| Crystal | Symmetry | Case | Theory | Result | measured |
|---|---|---|---|---|---|
| TiTaGaAl | Pmmm | - | MACE-MPA-0 (machine-learned potential) | lowest optical phonon frequency at Γ (imaginary shown as negative) 112.3 1/cm | - |
| Al4 Cu2 Ir1 Ru1 | P3m1, No. 156 | - | PET-OMat-S (machine-learned potential) | formation energy from the elements -0.40 eV atom⁻¹ | - |
| Hg1 S5 Zn4 | R3m, No. 160 | - | PBEsol | formation energy from the elements -0.68 eV atom⁻¹ | - |
| B1 N3 Zr4 | Pm-3m, No. 221 | - | mBEEF | near-Fermi-level density of states (DOS, window half-width ≈ 0.2 eV) 0.300 states/eV per atom | - |
| Cu1 Li3 | Fm-3m, No. 225 | - | rMS-RPBEl | volume per atom 15.7 Å3/atom | - |
| P8 S3 Se1 | Cm, No. 8 | - | r²SCAN+D3(BJ) | formation energy from the elements -0.08 eV atom⁻¹ | - |
| Hf2 S2 Se4 W1 | C2, No. 5 | - | BEEF-vdW | near-Fermi-level density of states (DOS, window half-width ≈ 0.2 eV) 0.656 states/eV per atom | - |
| Se1 Te1 Zn2 | Cm, No. 8 | +0.8% (001) biaxial strain | r²SCAN | ΔE vs. the undeformed cell 0.337 meV/atom; half-trace of the in-plane stress tensor (compression negative) 0.263 GPa | - |
| ZrTiSi2 | Amm2 | - | SevenNet-l3i5 (machine-learned potential) | B0 133 GPa | - |
| C5 Nb1 Ti1 W3 | P3m1, No. 156 | - | r²SCAN | formation energy from the elements -0.24 eV atom⁻¹ | - |
| F1 H2 Na3 | I4/mmm, No. 139 | - | r²SCAN | frequency of the highest optical mode at Γ in the computed cell 920.9 1/cm | - |
| NiAs-type TiSe | - | +2% (11-20) biaxial strain, out-of-plane dimension fixed | LDA | calculated energy gap 0.00 eV | - |
| Mg5 O6 Zn1 | P4/mmm, No. 123 | +3% (001) biaxial strain | PBEsol | lowest optical phonon frequency at Γ (imaginary shown as negative) 114.9 1/cm; average κL at 300 K 12.33 W/m-K; lattice contribution to the thermal conductivity normal to the c axis at 300 K 13.71 W/m-K; lattice thermal conductivity κL along c at 300 K 9.585 W/m-K; κl,avg (300 K, no isotope scattering) 12.62 W/m-K | - |
| As6 Ge3 Hg1 Zn2 | C2, No. 5 | - | SevenNet-0 (machine-learned potential) | B0 55 GPa | - |
| As2 Ga3 S3 Sb1 Zn3 | Cm, No. 8 | - | r²SCAN+D3(BJ)-ATM | formation energy from the elements -0.63 eV atom⁻¹ | - |
| Co1 Ta2 | I4/mcm, No. 140 | -1% (001) biaxial strain | LDA | calculated energy gap 0.00 eV | unstrained Co1 Ta2 (C16, I4/mcm): band gap 0 eV (a metal, no gap) |